First-principles data

| Compound | Symmetry | Method | Result | experimental value |
|---|---|---|---|---|
| GeO | P212121 | r2SCAN | one-dimensional rms displacement of Ge atoms at 0 K 0.044 Å; one-dimensional rms displacement of O atoms at 0 K 0.061 Å | - |
| CoPt3 | P4/mmm | r2SCAN + spin-orbit coupling | anisotropy constant K 4.34 MJ/m³; magnetocrystalline anisotropy (MCA) 1.6 meV per magnetic atom; μ₀H_K 18 T; dimensionless magnetic hardness (κ) 3.78; theoretical (BH)_max 76 kJ/m³ | CoPt3 (phase not stated): magnetic anisotropy constant = 0.38 MJ/m³ (uniaxial perpendicular Ku, polycrystalline MBE film grown on silica at 300 C) |